First-principles data

Calculations on tetragonal YBa2Cu3O6 in P4/mmm with mBEEF yield a calculated band gap of 0.0 eV. As measured, it has an optical gap of 1.7 eV (charge-transfer gap, approximate).

With HSE06@PBE, we obtain for Rb3SbBr6 in Fm-3m (external pressure of 1.5 GPa) a calculated band gap of 3.5 eV.

With r²SCAN+rVV10, we obtain for Ge3SiC4 in P-6m2 (-1% strain applied along the [11-20] axis) a calculated band gap of 1.7 eV.

Calculations on GaAlPAs in Pmm2 with GW (G₀W₀@r²SCAN) yield a calculated band gap of 2.0 eV.

With HSE12, we obtain for cesium rubidium tin iodide (CsRbSnI6) in P4/nmm a calculated band gap of 0.9 eV.

With hybrid DFT (HSE06), we obtain for Ba3Mg3In2Ga in P-62m (+3% biaxial strain in the (11-20) plane, other dimensions held) a calculated band gap of 0.0 eV.

Calculations on intermetallic Fe4CoPd3 in P4/mmm with MS1 yield a calculated band gap of 0.0 eV.

With hybrid DFT (HSE06), we obtain for RbInAsH in P63mc a calculated band gap of 1.5 eV.